Compound, Space group, Case, Method, Result
yttrium lutetium sulfide YLuS3, "Cmcm, no. 63", -, PET-MAD-S 1.6 (machine-learned potential), frequency of the lowest Γ-point optical mode (negative values denote imaginary frequencies) 54.75 cm^-1
Ba2NiP, R3m, -, mBEEF, mean density of states in a window of roughly ±0.2 eV centred on E_F 0.641 states/eV per atom; mean carrier speed at the Fermi energy 3.573 10⁵ m/s
InGa2Al2P3Sb2, C2, -, r2SCAN meta-GGA, enthalpy of formation -0.37 eV atom⁻¹
SiTe, "P-3m1, no. 164", "isolated sheet, 2 ML", MS-PBEl, mean density of states in a window of roughly ±0.2 eV centred on E_F 0.139 states/eV per atom
lithium tin bismuth selenide LiSn2BiSe4, "P2/m, no. 10", -, HSE06 hybrid DFT, calculated gap between the highest occupied and lowest unoccupied levels 0.000 eV
potassium lithium zinc telluride KLiZnTe2, "C2/m, no. 12", "(100) facet, d_slab = 12.0 Å", N12-SX, ionization potential 4.42 eV
Ir-Rh-Co-Al compound IrRhCoAl3, "P4mm, no. 99", -, DFT-LDA, total magnetic moment per atom 0.00 μ_B/atom
α-P3N5, "C2/c, no. 15", "Se_{N} center (site 2 of 3), 1 out of 20", r2SCAN meta-GGA, substitution energy E_sub 5.03 eV
Mn-Ir-Co compound MnIr2Co, "P4/mmm, no. 123", "N_{i}^0 center, calculated in a cell of 32 atoms", HSE03, total spin magnetic moment of the cell 43.64 μ_B; largest local magnetic moment (spin contribution) 3.828 μ_B
mercury zinc telluride Hg2Zn3Te5, "Cm, no. 8", -, HSE06 hybrid DFT, volume per atom 31.4 Å3/atom
Zr4NbC5, I4/mmm, "Hf substituting for Nb, 1 in 5", r2SCAN meta-GGA, lattice parameter along the a axis 3.303 Å; cell length c 23.33 Å; average distance from the impurity site to the 6 nearest atoms 2.341 Å; change in average atomic volume 0.426 %
WMoGe4, -, "(110) film, about 9 Å thick", HSE12, mean density of states in a window of roughly ±0.2 eV centred on E_F 0.341 states/eV per atom